formula	space group	functional	DOS near EF (about ±0.2 eV) [states/eV per atom]	direction-averaged Drude plasma frequency [eV]	free-carrier plasma energy in the ab plane [eV]	intraband plasma frequency ωp (E ∥ c) [eV]	ρ × λ (directional average) [10⁻¹⁶ Ω m²]	basal-plane resistivity scaling figure of merit (ρ0λ) [10⁻¹⁶ Ω m²]
LaRh2B2C	I4/mmm	GGA-PBEsol	0.369	4.442	4.769	3.704	13.52	11.90